DFT results

N12 predicts that a neutral Nb interstitial in Nb2VWC3 (R3m) (28-atom cell, from the pure elements) (remark: doubtful: it includes the strain energy of another functional's geometry) has a defect formation energy of 3.33 eV.
DFT-LDA predicts that a neutral O interstitial in NaGaGeO4 (I-4) (35-atom cell, from the pure elements) (remark: doubtful: it includes the strain energy of another functional's geometry) has a defect formation energy of 1.08 eV.
GGA-PBEsol gives a neutral Sc vacancy in a sheet of ScBiTe3 (35-atom cell, from the pure elements) (remark: doubtful) a defect formation energy of 5.19 eV.
GGA-PBEsol predicts that a neutral Ga vacancy in Zr2GaN (P63/mmc) (32-atom cell, from the pure elements) (remark: doubtful) has a defect formation energy of 2.84 eV.
PET-OMAD-S (machine-learned potential) predicts that neutral Ta on the Nb site (Ta_Nb) in Ta4NbMo3 (Pmmm, No. 47) (32-atom cell, from the pure elements) has a defect formation energy of -0.02 eV.
DFT-LDA gives a neutral Rh monovacancy (V_Rh) (next to 11 Pt and 1 Rh) in Rh3Pt13 (Amm2, No. 38) (32-atom cell, Rh-rich) (remark: doubtful: it includes the strain energy of another functional's geometry) a defect formation energy of 1.29 eV.
r²SCAN predicts that a neutral Cr vacancy (site 2 of 2) in Cr2NbMoN4 (P3m1) (32-atom cell, from the pure elements) (remark: doubtful: the cells may be in different spin or electronic states, so their differences needn't come from the stated change) has a defect formation energy of -1.58 eV.
AM05 gives a neutral C monovacancy (V_C) (next to 2 Si and 2 W) in WTi2SiC4 (Pm, No. 6) (32-atom cell, from the pure elements) (remark: doubtful: it includes the strain energy of another functional's geometry) a defect formation energy of 1.58 eV.
GGA-PBEsol gives a neutral W self-interstitial (W_i) in Cs2WClBr5 (I4mm, No. 107) (36-atom cell, from the pure elements) a defect formation energy of 3.22 eV.
WC gives a neutral W monovacancy (V_W) in HfWZn4 (F-43m, No. 216) (24-atom cell, from the pure elements) (remark: doubtful: it includes the strain energy of another functional's geometry) a defect formation energy of 1.88 eV.
r²SCAN gives a neutral Y self-interstitial (Y_i) in YCu6O8Cl (Fm-3m, No. 225) (32-atom cell, from the pure elements) a defect formation energy of -4.98 eV.
N12 predicts that a neutral Zn monovacancy (V_Zn) (next to 3 S and 1 Te) in Mg2Zn4S5Te (P3, No. 143) (36-atom cell, from the pure elements) (remark: doubtful: it includes the strain energy of another functional's geometry) has a defect formation energy of 3.67 eV.
SevenNet-0 (machine-learned potential) gives a neutral O monovacancy (V_O) (site 4 of 4) in TiGe3O8 (P2/m, No. 10) (48-atom cell, from the pure elements) a defect formation energy of 4.96 eV.
r²SCAN predicts that a neutral Sb monovacancy (V_Sb) (site 1 of 2) in Ga7PAs4Sb2 (C2, No. 5) (28-atom cell, from the pure elements) has a defect formation energy of 2.83 eV.
HSE predicts that a neutral U monovacancy (V_U) in USeTe (Pnma, No. 62) (24-atom cell, from the pure elements) (remark: doubtful: it includes the strain energy of another functional's geometry) has a defect formation energy of 6.38 eV.
r2SCAN+D3(BJ) predicts that neutral Se on the S site (Se_S) in TaPtSSe3 (P3m1, No. 156) (24-atom cell, from the pure elements) has a defect formation energy of 0.43 eV.
rVV10 gives a neutral Br monovacancy (V_Br) in CoTeBr (Pmmn, No. 59) (24-atom cell, from the pure elements) a defect formation energy of 2.19 eV.
DFT-LDA predicts that a neutral Mg monovacancy (V_Mg) in BaMg2S3 (Immm, No. 71) (30-atom cell, from the pure elements) (remark: doubtful: it includes the strain energy of another functional's geometry) has a defect formation energy of 5.53 eV.
PET-OMat-S (machine-learned potential) gives a neutral Ge monovacancy (v_Ge) in TaVGe (P4/nmm, No. 129) (24-atom cell, from the pure elements) a defect formation energy of 3.15 eV.
r²SCAN predicts that a neutral Al monovacancy (V_Al) in LaScAl2 (Fm-3m, No. 225) (64-atom cell, from the pure elements) has a defect formation energy of 1.11 eV.
HSE gives a neutral Pd self-interstitial (Pd_i) in La2Pd3NiGa2 (P3m1, No. 156) (32-atom cell, from the pure elements) (remark: doubtful: it includes the strain energy of another functional's geometry) a defect formation energy of -0.55 eV.
SevenNet-0 (machine-learned potential) predicts that a neutral Ga monovacancy (V_Ga) (site 3 of 3) in In5Ga3P4As4 (Cm, No. 8) (32-atom cell, from the pure elements) has a defect formation energy of 2.21 eV.
r2SCAN+SOC predicts that neutral Rh on the Pd site (Rh_Pd) in Y4Rh3Pd (P4/mmm, No. 123) (32-atom cell, from the pure elements) has a defect formation energy of 0.06 eV.
AM05 gives the neutral H interstitial (H_i) in MnRh5Se8 (I-4m2, No. 119) (28-atom cell, from the pure elements) (remark: doubtful: it includes the strain energy of another functional's geometry) a defect formation energy of -0.43 eV.
DFT-LDA gives a neutral Hg interstitial in Na2HgBr4 (Cmmm) (28-atom cell, from the pure elements) a defect formation energy of 0.54 eV.
r²SCAN gives neutral Cu on the Ta site (Cu_Ta) in TaCu4Zn5 (P4/mmm, No. 123) (40-atom cell, from the pure elements) a defect formation energy of 0.74 eV.
GGA-PBEsol predicts that neutral Zn on the Ga site (Zn_Ga) in Cu9ZnGa2 (P4/mmm, No. 123) (48-atom cell, from the pure elements) has a defect formation energy of 0.12 eV.
r²SCAN gives the neutral Cu interstitial (Cu_i) in LaCrF6 (Fm-3m, No. 225) (32-atom cell, from the pure elements) a defect formation energy of 3.63 eV.
r²SCAN predicts that a neutral Co monovacancy (V_Co) in Zr4CoGa (P4/mcc, No. 124) (24-atom cell, from the pure elements) has a defect formation energy of 1.84 eV.
r²SCAN gives a neutral Al vacancy (site 1 of 6) in ScGaAl6N8 (Pm) (32-atom cell, from the pure elements) (remark: doubtful: the cell, or its vacuum, may be too small for this result) a defect formation energy of 8.66 eV.
GGA-PBEsol gives a neutral Ti vacancy (site 2 of 3) in Zr3Ta2Ti3Si8 (Pm) (32-atom cell, from the pure elements) a defect formation energy of 2.95 eV.
HSE predicts that a neutral Ti self-interstitial (Ti_i) in indium titanate (Cmcm, No. 63) (32-atom cell, from the pure elements) has a defect formation energy of -0.24 eV.